Simulation summary

| Formula | Space group | Case | Theory | Remark | Result |
|---|---|---|---|---|---|
| A15 Mo3Si | Pm-3n | - | TPSS | doubtful | density of states within about 0.2 eV of the Fermi level 0.502 states/eV per atom |
| intermetallic ZrRuBi | P6̄2m, #189 | - | SCAN | - | density of states within about 0.2 eV of the Fermi level 0.611 states/eV per atom |
| Ni2GeSi | Pmn21 | +3% biaxial strain in the (001) plane | DFT (PBEsol) | - | density of states within about 0.2 eV of the Fermi level 0.281 states/eV per atom |
| NbMoN₂ (niobium molybdenum nitride) | Imm2, #44 | +3% biaxial strain in (001), no Poisson relaxation | r²SCAN+rVV10 | - | density of states within about 0.2 eV of the Fermi level 0.382 states/eV per atom |
| TaWCo6 | P4/mmm | - | WC | - | density of states within about 0.2 eV of the Fermi level 0.945 states/eV per atom |
| SrFe₂As₂ (strontium iron arsenide) | I4/mmm, #139 | - | DFT-LDA | - | density of states within about 0.2 eV of the Fermi level 0.566 states/eV per atom |
| NiAs-type TiS | - | uniaxial strain ε = -1% along [0001] | MS2 | - | density of states within about 0.2 eV of the Fermi level 0.591 states/eV per atom; mean Fermi velocity 2.752 10⁵ m/s |
| TiReS₄ (titanium rhenium sulfide) | P6̄m2, #187 | - | r²SCAN+rVV10 | - | density of states within about 0.2 eV of the Fermi level 0.739 states/eV per atom |